DFT results

Within HISS, the Rh interstitial in hexagonal gallium nitride (N↑ − N↓ equivalent to 1 μB at q = +2 and 2 μB at q = +1) (remark: from an extrapolated curve; such barriers missed their lab check, and real ones can be far lower) is found to have a classical hole-capture energy barrier from the crossing of the configuration-coordinate curves, initial charge +1 of 0.26 eV.
Within r2SCAN, substitutional Te on the O site in monoclinic zirconia (O site in a shell of 3 Zr, mean radius 2.09 Å, charge states +3 and +2 with net moments of 1 μB and 0 μB respectively, the +3 state being metastable) (remark: it has rearranged away from the named sites; one charge is never the lowest (negative U); the host also self-traps holes; such barriers missed their lab check, and real ones can be far lower) is found to have a classical hole-capture energy barrier from the crossing of the configuration-coordinate curves, initial charge +2 of 0.09 eV and an Eb (Marcus), hole capture, q = +2 of 0.06 eV.
Within DD-r²SCAN, the Ir interstitial in beta-silicon nitride in P63/m, no. 176 (N↑ − N↓ equivalent to 1 μB at q = 0 and 0 μB at q = -1) (remark: such barriers missed their lab check, and real ones can be far lower) is found to have a classical electron trapping barrier from configuration-coordinate potential energy curves, defect charge 0 before capture of 1.12 eV, a Marcus activation energy for electron capture by the defect in charge state 0 of 0.32 eV and an Eb (Marcus), hole capture, q = -1 of 0.99 eV.
Interstitial Mn in diamond cubic Si in Fd-3m (net spin 5 μB at charge +2 and 4 μB at charge +1) was studied in HISS (remark: the carrier changes its orbital on the way; from an extrapolated curve; such barriers missed their lab check, and real ones can be far lower), where its classical electron trapping barrier from configuration-coordinate potential energy curves, defect charge +2 before capture equals 1.29 eV.
Substitutional P on the Si site in α-quartz silica (N↑ − N↓ equivalent to 0 μB at q = +1 and 1 μB at q = 0) was studied in HISS (remark: one charge is never the lowest (negative U); the carrier changes its orbital on the way; such barriers missed their lab check, and real ones can be far lower), where its classical hole-capture energy barrier from the crossing of the configuration-coordinate curves, initial charge 0 equals 1.48 eV.
F on O's site next to a vacancy of O in monoclinic HfO2 in P21/c (on the O site with 4 Hf neighbours at a mean 2.20 Å and the O site with 3 Hf neighbours at a mean 2.08 Å, net spin 1 μB at charge 0 and 0 μB at charge -1) was studied in HSE06 (remark: such barriers missed their lab check, and real ones can be far lower), where its classical electron trapping barrier from configuration-coordinate potential energy curves, defect charge 0 before capture equals 0.04 eV and its Marcus activation energy for electron capture by the defect in charge state 0 equals 0.04 eV.
A vacancy of Zn in wurtzite ZnO in P63mc (net spin 1 μB at charge -1 and 0 μB at charge -2) was studied in HSE06 (remark: the carrier changes its orbital on the way; such barriers missed their lab check, and real ones can be far lower), where its classical electron trapping barrier from configuration-coordinate potential energy curves, defect charge -1 before capture equals 0.08 eV, its Marcus activation energy for electron capture by the defect in charge state -1 equals 0.20 eV and its Eb (Marcus), hole capture, q = -2 equals 0.06 eV.
Within DD-r²SCAN, an Al vacancy in wurtzite aluminum nitride in P63mc, no. 186 (N↑ − N↓ equivalent to 2 μB at q = +1 and 3 μB at q = 0) (remark: may be a broken-symmetry spin state; such barriers missed their lab check, and real ones can be far lower) is found to have a classical hole-capture energy barrier from the crossing of the configuration-coordinate curves, initial charge 0 of 0.37 eV and an Eb (Marcus), hole capture, q = 0 of 0.52 eV.
Mn on Si's site in 4H-SiC in P63mc (on the quasi-cubic site of Si, net spin 3 μB at charge 0 and 4 μB at charge -1) was studied in HISS (remark: from an extrapolated curve; such barriers missed their lab check, and real ones can be far lower), where its classical electron trapping barrier from configuration-coordinate potential energy curves, defect charge 0 before capture equals 1.79 eV and its classical hole-capture energy barrier from the crossing of the configuration-coordinate curves, initial charge -1 equals 1.34 eV.
Substitutional P on the O site in IGZO in P2/m, no. 10 (cations ordered, O site, first shell of 3 In + 1 Zn with mean distance 2.12 Å, m_tot = 0 μB at q = +7 and 1 μB at q = +6, metastable (not lowest-energy) state at q = +7) was studied in DD-r²SCAN (remark: it has rearranged away from the named sites; one charge is never the lowest (negative U); an unsure charge correction; one vibration describes it poorly; such barriers missed their lab check, and real ones can be far lower), where its classical hole-capture energy barrier from the crossing of the configuration-coordinate curves, initial charge +6 equals 0.02 eV.
Substitutional Ru on the Al site in sapphire (alumina) (N↑ − N↓ equivalent to 3 μB at q = +2 and 2 μB at q = +1) was studied in HSE06 (remark: such barriers missed their lab check, and real ones can be far lower), where its classical hole-capture energy barrier from the crossing of the configuration-coordinate curves, initial charge +1 equals 0.05 eV and its Eb (Marcus), hole capture, q = +1 equals 0.04 eV.
Substitutional C on the O site in monoclinic gallium oxide (O site in a shell of 3 Ga, mean radius 1.87 Å, charge states +2 and +1 with net moments of 0 μB and 1 μB respectively, the +2 state being metastable) was studied in HISS (remark: one charge is never the lowest (negative U); a lower electronic state was found; such barriers missed their lab check, and real ones can be far lower), where its classical electron trapping barrier from configuration-coordinate potential energy curves, defect charge +2 before capture equals 0.43 eV and its Marcus activation energy for electron capture by the defect in charge state +2 equals 0.42 eV.
Within r2SCAN, substitutional W on the Hf site in ordered Hf0.5Zr0.5O2 in Pc, no. 7 (N↑ − N↓ equivalent to 0 μB at q = +2 and 1 μB at q = +1) (remark: the host also self-traps holes; such barriers missed their lab check, and real ones can be far lower) is found to have a classical hole-capture energy barrier from the crossing of the configuration-coordinate curves, initial charge +1 of 0.80 eV and an Eb (Marcus), hole capture, q = +1 of 0.73 eV.
Interstitial Fe in zinc-blende SiGe in F-43m (an ordered alloy, net spin 3 μB at charge +1 and 2 μB at charge 0) was studied in DD-r²SCAN (remark: from an extrapolated curve; such barriers missed their lab check, and real ones can be far lower), where its classical electron trapping barrier from configuration-coordinate potential energy curves, defect charge +1 before capture equals 0.71 eV and its classical hole-capture energy barrier from the crossing of the configuration-coordinate curves, initial charge 0 equals 0.28 eV.
A defect pair of substitutional Si on the Ga site and an As vacancy in zinc blende gallium arsenide in F-43m, no. 216 (N↑ − N↓ equivalent to 1 μB at q = +1 and 0 μB at q = 0) was studied in r2SCAN (remark: one charge is never the lowest (negative U); from an extrapolated curve; such barriers missed their lab check, and real ones can be far lower), where its classical electron trapping barrier from configuration-coordinate potential energy curves, defect charge +1 before capture equals 0.22 eV.